1. BaCuBS3 [C2/m]: r2SCAN meta-GGA volume per atom 22.1 Å3/atom
2. Pd2NiAs4 [C2/m, no. 12]: r2SCAN meta-GGA Re ε_r at 633 nm wavelength -8.4, imaginary dielectric function ε_2(633 nm) 27
3. Pt9RhHf2 [P4/mmm, no. 123]: r2SCAN meta-GGA magnitude of the Rh spin magnetic moment with spin-orbit coupling 1.01 μ_B
4. Al3Ta4Ti2C3 [C2/c, no. 15]: r2SCAN meta-GGA resistivity × MFP, worst axis 32.7 ×10⁻¹⁶ Ω m²
5. Pd3TiMg2 [P4/mmm, no. 123]: r2SCAN meta-GGA modulus of rigidity (G) 25.9 GPa, Young's modulus 71.6 GPa, Poisson's ratio σ 0.38, ρ 7.23 g/cm^3, incompressibility K 101 GPa, universal elastic anisotropy (A_U) 8.1
6. Heusler FeCo2Si: r2SCAN meta-GGA position of the reflectivity dip 410 nm, reflectance at the local minimum of the reflection spectrum 43 %
7. ordered YAs0.5P0.5 [P4/mmm, no. 123]: r2SCAN meta-GGA mean Bader basin volume V_Bader of Y 15.3 Å^3, mean Bader basin volume V_Bader of As 32.8 Å^3, mean Bader basin volume V_Bader of P 31.9 Å^3
8. Cu2Fr3Br7 [I4/mmm, no. 139]: r²SCAN+rVV10 R at λ = 450 nm 6 %, R at λ = 550 nm 1 %, R at λ = 633 nm 9 %, R at λ = 650 nm 12 %
9. Mn4La3CaO10 [Pc, no. 7]: HSE06 hybrid DFT magnitude of the largest Mn magnetic moment within atomic spheres 4.06 μ_B
10. CoK2Br4 [P2_1/m, no. 11]: r²SCAN+U+rVV10 m_e* (2° from [001]) 12 m0
11. MoSrBa2O6 [I4/m, no. 87]: r2SCAN meta-GGA Sr quadrupolar coupling magnitude 2.70 MHz, Sr NQR frequency ν_NQR (highest line) 0.450 MHz, electric field gradient (EFG) V_zz at molybdenum nuclei 1.07 ×10²¹ V/m², asymmetry parameter η of the Mo EFG tensor 0.00, Mo quadrupolar coupling magnitude 0.570 MHz, Mo NQR frequency ν_NQR (highest line) 0.171 MHz
12. Ca2ZrIr4Ge3 [P-4m2]: r2SCAN meta-GGA position of the reflectivity dip 510 nm, reflectance at the local minimum of the reflection spectrum 39 %
13. MnZr2Ge2 [C2/m, no. 12]: r2SCAN meta-GGA modulus of rigidity (G) 80.4 GPa, Young's modulus 198 GPa, Poisson's ratio σ 0.23, ρ 7.14 g/cm^3, incompressibility K 124 GPa, universal elastic anisotropy (A_U) 0.20
14. ZnAg3 [P6_3/mmc, no. 194]: r2SCAN meta-GGA free-carrier plasma frequency 7.96 eV, r.m.s. Fermi speed 12.2 ×10⁵ m/s, electrical resistivity times electron MFP 10.1 ×10⁻¹⁶ Ω m², ω_p,min 7.41 eV, largest principal plasma frequency 8.95 eV, electrical resistivity times electron mean free path (ρ·λ) for transport along the best axis 8.22 ×10⁻¹⁶ Ω m²
15. wolframite-type TaGaO4: r2SCAN meta-GGA mean Bader basin volume V_Bader of Ga 7.0 Å^3, mean Bader basin volume V_Bader of Ta 9.0 Å^3, mean Bader basin volume V_Bader of O 11.9 Å^3
16. PtLa2As [Cmcm, no. 63]: r²SCAN+rVV10 modulus of rigidity (G) 28.0 GPa, Young's modulus 75.1 GPa, Poisson's ratio σ 0.34, ρ 8.37 g/cm^3, incompressibility K 77.4 GPa, universal elastic anisotropy (A_U) 1.3
17. Cs6NpO6 [R-3]: r2SCAN meta-GGA bulk modulus B 24 GPa
18. VSn2F6 [C2/m, no. 12]: r²SCAN+U+rVV10 elastic constant C11 33.6 GPa, elastic constant C12 10.0 GPa, elastic constant C13 20.8 GPa, elastic constant C22 114 GPa, elastic constant C23 44.9 GPa, elastic constant C33 77.2 GPa
19. In2MnTlO6 [P1, no. 1]: r²SCAN+U splitting between the top valence band and the next same-spin band 0.93 eV
20. SnFeNa2S4 [I-4, no. 82]: r²SCAN+rVV10 nearest-neighbour Fe–S distance 2.30 Å, nearest-neighbour Sn–S distance 2.42 Å, nearest-neighbour Na–S distance 2.76 Å
21. GaCu3Ge [Pmmn, no. 59]: r2SCAN meta-GGA R at λ = 450 nm 68 %, R at λ = 550 nm 74 %, R at λ = 633 nm 74 %, R at λ = 650 nm 74 %
22. Ag3In [I4/mmm]: r2SCAN meta-GGA mean imaginary part of the interband dielectric function from 800 to 2500 nm 22
23. Rb3PS4 [Pnma, no. 62]: r²SCAN+rVV10 modulus of rigidity (G) 9.6 GPa, Young's modulus 24.9 GPa, Poisson's ratio σ 0.30, ρ 2.97 g/cm^3, incompressibility K 21.1 GPa, universal elastic anisotropy (A_U) 0.08
24. CuCaP [I4_1md, no. 109]: r2SCAN meta-GGA N(E_F) 0.26 per eV per atom